{"compound": "In3 Pt4 Sr2", "space_group": "Cmce", "method": "r²SCAN", "nearest-neighbour bond length d(Pt–In) [Å]": 2.72, "nearest-neighbour bond length d(Sr–Pt) [Å]": 3.05}
{"compound": "Ca3V2Si4O14", "space_group": "C2/c", "method": "r²SCAN+U", "nearest-neighbour bond length d(Si–O) [Å]": 1.59, "nearest-neighbour bond length d(V–O) [Å]": 1.89, "nearest-neighbour bond length d(Ca–O) [Å]": 2.21}
{"compound": "VSbO2", "space_group": "C2/m", "method": "r²SCAN+U", "nearest-neighbour bond length d(V–O) [Å]": 2.05, "nearest-neighbour bond length d(Sb–O) [Å]": 2.25}
{"compound": "SrCuScS3", "space_group": "P21/m", "method": "r²SCAN", "nearest-neighbour bond length d(Cu–S) [Å]": 2.30, "nearest-neighbour bond length d(Sc–S) [Å]": 2.56, "nearest-neighbour bond length d(Sr–S) [Å]": 2.99}
{"compound": "C2 Nb3 P2 Ti1", "space_group": "P3m1", "method": "r²SCAN", "nearest-neighbour bond length d(Ti–C) [Å]": 2.18, "nearest-neighbour bond length d(Nb–C) [Å]": 2.22, "nearest-neighbour bond length d(Ti–P) [Å]": 2.53, "nearest-neighbour bond length d(Nb–P) [Å]": 2.56}
{"compound": "PrNi2Sb2", "space_group": "I4/mmm", "method": "r²SCAN", "nearest-neighbour bond length d(Ni–Sb) [Å]": 2.49, "nearest-neighbour bond length d(Pr–Sb) [Å]": 3.41}
{"compound": "Sr2Pd6ZnAs", "space_group": "C2/m", "method": "r²SCAN", "nearest-neighbour bond length d(Pd–As) [Å]": 2.43, "nearest-neighbour bond length d(Pd–Zn) [Å]": 2.52, "nearest-neighbour bond length d(Sr–Pd) [Å]": 3.14}
{"compound": "TmMgSn", "space_group": "I4/mmm", "method": "r²SCAN", "nearest-neighbour bond length d(Mg–Sn) [Å]": 3.06, "nearest-neighbour bond length d(Tm–Sn) [Å]": 3.08}
{"compound": "Rb3UNp3S8", "space_group": "R-3m", "method": "r²SCAN+rVV10", "nearest-neighbour bond length d(U–S) [Å]": 2.74, "nearest-neighbour bond length d(Np–S) [Å]": 2.81, "nearest-neighbour bond length d(Rb–S) [Å]": 3.34}
{"compound": "ZnAl2S4", "space_group": "Pm", "method": "r²SCAN", "nearest-neighbour bond length d(Al–S) [Å]": 2.16, "nearest-neighbour bond length d(Zn–S) [Å]": 2.32}
{"compound": "Cr3 Ir5", "space_group": "Amm2", "method": "r²SCAN", "nearest-neighbour bond length d(Cr–Ir) [Å]": 2.65}
{"compound": "YIr4Ga6", "space_group": "P-6m2", "method": "r²SCAN", "nearest-neighbour bond length d(Ir–Ga) [Å]": 2.52, "nearest-neighbour bond length d(Y–Ga) [Å]": 3.12}
{"compound": "Br8 Cd1 Cs1 Mn2", "space_group": "P-3", "method": "r²SCAN+U+rVV10", "nearest-neighbour bond length d(Mn–Br) [Å]": 2.45, "nearest-neighbour bond length d(Cd–Br) [Å]": 2.76, "nearest-neighbour bond length d(Cs–Br) [Å]": 3.83}
{"compound": "Ga6 Ru1", "space_group": "Cmcm", "method": "r²SCAN", "nearest-neighbour bond length d(Ru–Ga) [Å]": 2.56, "nearest-neighbour Ga–Ga distance [Å]": 2.63}
{"compound": "Ti2WZn", "space_group": "P4/mmm", "method": "r²SCAN", "nearest-neighbour bond length d(Ti–W) [Å]": 2.72, "nearest-neighbour bond length d(Ti–Zn) [Å]": 2.72}
{"compound": "Ga1 Ni2 Tm6", "space_group": "Immm", "method": "r²SCAN", "nearest-neighbour Ni–Ni distance [Å]": 2.37, "nearest-neighbour bond length d(Tm–Ni) [Å]": 2.66, "nearest-neighbour bond length d(Tm–Ga) [Å]": 2.94}
{"compound": "Ba2PdGa2", "space_group": "C2/m", "method": "r²SCAN", "nearest-neighbour bond length d(Pd–Ga) [Å]": 2.57, "nearest-neighbour bond length d(Ba–Ga) [Å]": 3.34, "nearest-neighbour bond length d(Ba–Pd) [Å]": 3.39}
{"compound": "F4 Fr1 H5 I2 O6", "space_group": "P21/c", "method": "r²SCAN", "nearest-neighbour bond length d(H–O) [Å]": 0.99, "nearest-neighbour bond length d(I–O) [Å]": 1.77, "nearest-neighbour bond length d(I–F) [Å]": 2.00, "nearest-neighbour bond length d(Fr–F) [Å]": 3.15}
{"compound": "Ba5 La1 S6", "space_group": "C2/m", "method": "r²SCAN+rVV10", "nearest-neighbour bond length d(La–S) [Å]": 2.98, "nearest-neighbour bond length d(Ba–S) [Å]": 3.14}
{"compound": "Cs3 Np1 O6 Sr2", "space_group": "C2/m", "method": "r²SCAN+U", "nearest-neighbour bond length d(Np–O) [Å]": 2.17, "nearest-neighbour bond length d(Sr–O) [Å]": 2.57, "nearest-neighbour bond length d(Cs–O) [Å]": 3.00}
{"compound": "V3Ru3Pt2", "space_group": "Pmmm", "method": "r²SCAN", "nearest-neighbour bond length d(V–Ru) [Å]": 2.60, "nearest-neighbour bond length d(V–Pt) [Å]": 2.68}
{"compound": "Ca3NiCu8", "space_group": "R-3m", "method": "r²SCAN", "nearest-neighbour Cu–Cu distance [Å]": 2.48, "nearest-neighbour bond length d(Ni–Cu) [Å]": 2.57, "nearest-neighbour bond length d(Ca–Cu) [Å]": 2.95}
{"compound": "Ag1 Ba2 Cu1", "space_group": "Pmc21", "method": "r²SCAN", "nearest-neighbour bond length d(Cu–Ag) [Å]": 2.75, "nearest-neighbour bond length d(Ba–Cu) [Å]": 3.35, "nearest-neighbour bond length d(Ba–Ag) [Å]": 3.36}
{"compound": "Cu1 Ni6 V1", "space_group": "P-6m2", "method": "r²SCAN", "nearest-neighbour Ni–Ni distance [Å]": 2.46, "nearest-neighbour bond length d(Ni–Cu) [Å]": 2.47, "nearest-neighbour bond length d(V–Ni) [Å]": 2.47}